At the r2SCAN+SOC level, Ag substituting for Pt (next to 1 Au, 10 Pt and 1 Sn) in Pt4AuSn (P21/m) (1 in 16) shows a density of states within about 0.4 eV of the Fermi energy of 0.454 states/eV per atom.

According to AM05, trigonal Ba₃ScPb₂O₉ (#164) has a density of states within about 0.4 eV of the Fermi energy of 0.676 states/eV per atom.

According to hybrid DFT (HSE06), the neutral B interstitial (Bᵢ) in tetragonal Pt₅ZnAs (#123) (28-atom cell) has a density of states within about 0.4 eV of the Fermi energy of 0.178 states/eV per atom.

At the hybrid DFT (HSE06) level, a neutral Mn monovacancy (V_{Mn}) in cubic TaNbMoMn (#216) (32-atom cell) shows a density of states within about 0.4 eV of the Fermi energy of 0.562 states/eV per atom.

According to HSE06+D3(BJ), Pb substituting for Sn in TaSnS3Se (P3m1) (1 in 4) has a density of states within about 0.4 eV of the Fermi energy of 0.242 states/eV per atom.

According to hybrid DFT (HSE06), an Au substitutional on Cu (Au_{Cu}) in orthorhombic CaCu₂O₃ (#59) (1 in 16) (remark: doubtful: the cells may differ in a second way, such as a distortion that only some of them made, so their differences needn't come from the stated change) has a density of states within about 0.4 eV of the Fermi energy of 0.124 states/eV per atom.

At the DFT-PBEsol level, a Ru substitutional on Ti (Ru_{Ti}) in tetragonal Pb₂TiNbO₆ (#123) (1 in 4) shows a density of states within about 0.4 eV of the Fermi energy of 0.180 states/eV per atom.

According to MS-B86bl, a B substitutional on C (B_{C}) (site 2 of 2) in hexagonal Ti₄AgC₃ (#194) (16.7% B) has a density of states within about 0.4 eV of the Fermi energy of 0.506 states/eV per atom.